Calculated properties

Within DFT-PBEsol, tetragonal BaZnBi<sub>2</sub>(114) (I4/mmm) is found to have a specific surface energy of 0.54 J/m^2.

Within DFT-r2SCAN, the (221) surface of V20RuSi4C7 (Cmm2) is found to have a specific surface energy of 2.62 J/m^2.

Within DFT-r2SCAN, the (411) surface of Cr (Im-3m) is found to have a specific surface energy of 2.75 J/m^2. Measurements on Cr (Im-3m) find a mean surface energy of 2.3 J/m² (at the melting point).

The (100) surface of B19 MoIr (Pmma) was studied in DFT-r2SCAN, where its specific surface energy equals 2.68 J/m^2.

The (100) surface of LiBaN (Pnma) was studied in DFT-r2SCAN, where its specific surface energy equals 0.35 J/m^2.

orthorhombic Nb<sub>36</sub>GaSi<sub>23</sub>(201) (Pmm2) was studied in DFT-r2SCAN, where its specific surface energy equals 2.37 J/m^2.

CsCl-type ScCu(110) was studied in r2SCAN+rVV10, where its specific surface energy equals 1.59 J/m^2.

spinel magnesium ferrite(310) was studied in DFT-r2SCAN, where its specific surface energy equals 1.32 J/m^2.

Within DFT-r2SCAN, cubic VNi<sub>27</sub>Si<sub>26</sub>(110) (Pm-3m) is found to have a specific surface energy of 0.65 J/m^2.

Within r2SCAN+U, orthorhombic SrV<sub>2</sub>O<sub>5</sub>(111) (Pmmn) is found to have a specific surface energy of 0.85 J/m^2.

orthorhombic Sc<sub>6</sub>Rh<sub>2</sub>Sn(100) (Immm) was studied in DFT-r2SCAN, where its specific surface energy equals 1.24 J/m^2.

hexagonal Sc<sub>3</sub>SnN<sub>2</sub>(10-12) (P6<sub>3</sub>/mmc) was studied in r2SCAN+rVV10, where its specific surface energy equals 1.71 J/m^2.

triclinic La<sub>7</sub>YAg<sub>8</sub>O<sub>16</sub>(1-21) (P-1) was studied in DFT-r2SCAN, where its specific surface energy equals 0.58 J/m^2.

The (102) surface of La3BiCu2O8 (P4mm) was studied in DFT-r2SCAN, where its specific surface energy equals 0.85 J/m^2.

Within DFT-r2SCAN, trigonal SrCu<sub>2</sub>GeS<sub>4</sub>(0001) (P3<sub>2</sub>21) is found to have a specific surface energy of 0.58 J/m^2.

Within DFT-r2SCAN, hexagonal V<sub>5</sub>P<sub>3</sub>N(11-22) (P6<sub>3</sub>/mcm) is found to have a specific surface energy of 1.34 J/m^2.

Within DFT-r2SCAN, tetragonal Tb<sub>2</sub>PdAg(103) (P4/mmm) is found to have a specific surface energy of 1.10 J/m^2.

orthorhombic Sc<sub>2</sub>ZrN<sub>3</sub>(105) (Immm) was studied in DFT-r2SCAN, where its specific surface energy equals 1.82 J/m^2.

Within DFT-r2SCAN, the (111) surface of Mn2Pt5Ga (Cmmm) is found to have a specific surface energy of 1.91 J/m^2.

Within DFT-r2SCAN, orthorhombic BaPd<sub>3</sub>Ag<sub>2</sub>(021) (Cmmm) is found to have a specific surface energy of 1.10 J/m^2.

triclinic Ca<sub>7</sub>NbSi<sub>2</sub>N<sub>9</sub>(-123) (P-1) was studied in DFT-r2SCAN, where its specific surface energy equals 1.02 J/m^2.

The (21-30) surface of Y2Ge (P-62m) was studied in DFT-r2SCAN, where its specific surface energy equals 1.17 J/m^2.

hexagonal Tm<sub>5</sub>MgIn<sub>3</sub>(10-11) (P6<sub>3</sub>/mcm) was studied in DFT-r2SCAN, where its specific surface energy equals 1.15 J/m^2.

Within DFT-r2SCAN, hexagonal LaMgPd(11-20) (P-62m) is found to have a specific surface energy of 0.92 J/m^2.

monoclinic N<sub>2</sub>S<sub>3</sub>O(131) (Cc) was studied in r2SCAN+rVV10, where its specific surface energy equals 0.19 J/m^2.

rhombohedral KMg<sub>2</sub>Cd<sub>2</sub>As<sub>3</sub>(10-14) (R-3m) was studied in DFT-r2SCAN, where its specific surface energy equals 0.41 J/m^2.

Within DFT-r2SCAN, a (213)-oriented surface of scheelite sodium rhenate(VII) is found to have a specific surface energy of 0.24 J/m^2.

The (10-12) surface of LuMgCuAs2 (P3m1) was studied in DFT-r2SCAN, where its specific surface energy equals 0.74 J/m^2.

triclinic Y<sub>16</sub>Mo<sub>15</sub>O<sub>48</sub>Se(010) (P-1) was studied in r2SCAN+U, where its specific surface energy equals 1.31 J/m^2.

The (100) surface of rutile GeO2 (P42/mnm) was studied in DFT-r2SCAN, where its specific surface energy equals 1.19 J/m^2.

Within r2SCAN+rVV10, the (20-21) surface of SrIn2As2 (P63/mmc) is found to have a specific surface energy of 0.85 J/m^2.

monoclinic tetraphosphorus heptaoxide(001) (P2<sub>1</sub>/c) was studied in r2SCAN+rVV10, where its specific surface energy equals 0.17 J/m^2.